DFT results

crystal, space group, system, theory, result
copper(II) tantalate (CuTa2O6), "P21/c, monoclinic", temperature: 300, hybrid DFT (HSE06), "4-phonon scattering normalised by total scattering for heat-transporting modes at 300 K (phonon Boltzmann equation, HSE06 hybrid DFT) 9.6 %; Λ50 at 300 K (phonon BTE, HSE06) 16.0 nm"
Cu2SiO4, "I41/amd, tetragonal", temperature: 300, hybrid DFT (HSE06), "4-phonon scattering normalised by total scattering for heat-transporting modes at 300 K (phonon Boltzmann equation, HSE06 hybrid DFT) 6.7 %; Λ50 at 300 K (phonon BTE, HSE06) 38.0 nm"
MgNiMnF6, "P42nm, tetragonal", temperature: 300, hybrid DFT (HSE06), "4-phonon scattering normalised by total scattering for heat-transporting modes at 300 K (phonon Boltzmann equation, HSE06 hybrid DFT) 7.4 %; Λ50 at 300 K (phonon BTE, HSE06) 21.8 nm"
MnPdPt2O6, Cmmm, temperature: 300, hybrid DFT (HSE06), "4-phonon scattering normalised by total scattering for heat-transporting modes at 300 K (phonon Boltzmann equation, HSE06 hybrid DFT) 8.3 %; Λ50 at 300 K (phonon BTE, HSE06) 166.4 nm"
CuPdO2, "I4122, tetragonal", temperature: 300, hybrid DFT (HSE06), "4-phonon scattering normalised by total scattering for heat-transporting modes at 300 K (phonon Boltzmann equation, HSE06 hybrid DFT) 8.1 %; Λ50 at 300 K (phonon BTE, HSE06) 229.7 nm; HSE06 gain in phonon thermal conductivity at 300 K on removing isotope scattering 6.8 %"
GeVO4, I41md, temperature: 300, hybrid DFT (HSE06), "4-phonon scattering normalised by total scattering for heat-transporting modes at 300 K (phonon Boltzmann equation, HSE06 hybrid DFT) 5.5 %; Λ50 at 300 K (phonon BTE, HSE06) 50.7 nm"
NiMnF6, "R-3, rhombohedral", temperature: 300, hybrid DFT (HSE06), "4-phonon scattering normalised by total scattering for heat-transporting modes at 300 K (phonon Boltzmann equation, HSE06 hybrid DFT) 15.1 %; Λ50 at 300 K (phonon BTE, HSE06) 22.3 nm"
vanadium(III) oxyfluoride (VOF), "Pnma, orthorhombic", temperature: 300, hybrid DFT (HSE06), "4-phonon scattering normalised by total scattering for heat-transporting modes at 300 K (phonon Boltzmann equation, HSE06 hybrid DFT) 4.1 %; Λ50 at 300 K (phonon BTE, HSE06) 35.2 nm"